{"compound": "(0001)-oriented wurtzite AlN between short-circuited titanium-terminated TiN(111) electrodes", "system": "8 cation planes thick, rock-salt TiN strained to fit the film, abrupt single-domain model, with 1/3 N removed for each outermost cation at its top interface, polarized toward the top interface, planes counted from the interface that the polarization points away from", "method": "r²SCAN+rVV10", "remark": "not checked against measurements", "mean cation Bader charge in cation plane 7 [e]": 2.18, "mean cation Bader charge in cation plane 8 [e]": 0.86}
{"compound": "H_i near the a-HfO2/a-In2O3 interface", "system": "d = 0.6 Å from interface 1 into a-In2O3, bonding: 1 O (q = +1), 2 Hf + 1 In (q = -1)", "method": "HISS", "remark": "one site in one model; shallow levels aren't counted; its depth differs with its charge", "stable charge across the gap of amorphous In2O3 [e]": 1}
{"compound": "hydroxylated α-Al2O3(0001), with 15.3 bridging OH per nm²", "system": "O atom (in C3H7AlO; bonded to C and Al) of the adsorbed product of the step O-H* + O-AlMe(OiPr)* → (O)2Al(OiPr)* + CH4 (earlier: AlMe2(OiPr) monomer binds at O-H and loses Me as CH4), coverage 0.73 per nm²", "method": "PBEsol ΔSCF on r²SCAN+rVV10 geometries", "remark": "not checked against measurements; the product may have lower forms", "core-level O 1s binding-energy shift (relative to O bonded to C and Al in gaseous AlMe2(OiPr)) [eV]": -2.02}
{"compound": "amorphous SiO2 bearing 4.1 OH groups per square nanometer", "system": "surface O atom (bonded to Si, and to Ge of the adsorbate; 0.3 Å below the adsorbate-free surface's top heavy atom; one of 2 alike) beside the adsorbed product of the step O-H* + O-GeI3* → (O)2GeI2* + HI (earlier: GeI4 binds at O-H and loses I as HI), surface coverage 0.69 nm⁻²", "method": "r²SCAN on r²SCAN+rVV10 geometries", "remark": "one small patch, and a learned potential made the glass; the surface is metastable, as it has a lower form; the product may have lower forms", "Bader charge of O (ground state) [e]": -1.42, "Bader charge of O (with the core hole, counting its charge) [e]": -0.82, "range of the initial-state O 1s shifts over the like atoms (highest less lowest) [eV]": 0.20}